Calculated properties

According to DFT (r2SCAN), Nb$_3$Fe$_2$CoC in Fd-3m has a bulk modulus B$_0$ of 200 GPa.
According to r²SCAN+U, SrLaFeReO$_6$ in P4/mmm has a bulk modulus B$_0$ of 187 GPa.
According to DFT (r2SCAN), Mo$_2$Mn$_4$Al$_3$C$_3$ in Cmcm has a bulk modulus B$_0$ of 104 GPa.
At the DFT (r2SCAN) level, AgNbO3 in I41 shows a bulk modulus B$_0$ of 44 GPa.
According to DFT (r2SCAN), AgZn2AlO4 in I-42m has a bulk modulus B$_0$ of 140 GPa.
At the DFT (r2SCAN) level, Ta$_5$CN$_4$ in P-6m2 shows a bulk modulus B$_0$ of 346 GPa.
According to DFT (r2SCAN), Fe$_4$Al$_5$ in I4/mmm has a bulk modulus B$_0$ of 134 GPa.
At the r²SCAN+U level, NaLaFeTcO6 in P21/m shows a bulk modulus B$_0$ of 166 GPa.
At the DFT (r2SCAN) level, Cu2NiS2 in P-421m shows a bulk modulus B$_0$ of 103 GPa.
According to DFT (r2SCAN), Mn$_2$GaC in P6$_3$/mmc has a bulk modulus B$_0$ of 166 GPa.
At the DFT (r2SCAN) level, Mg$_2$Al$_4$ZrSiN$_8$ in P1 shows a bulk modulus B$_0$ of 182 GPa.
At the DFT (r2SCAN) level, HfTiCrC in P4mm shows a bulk modulus B$_0$ of 155 GPa.